Computed values

| compound | system | method | remark | stable charge with the Fermi level at the VBM of amorphous La2O3 [e] | stable charge with the Fermi level at the CBM of amorphous La2O3 [e] |
|---|---|---|---|---|---|
| near-interface oxygen vacancy in a-La2O3/a-SiO2 | z = 2.4 Å into a-La2O3 (z = 0 at interface 1), bonding neighbors: 3 La | hybrid DFT (HSE06) | one site in one model; shallow levels aren't counted; a charge that is stable in HSE06 wasn't tried in r2SCAN; a lower structure may be missing; a broken-symmetry spin state | 2 | -2 |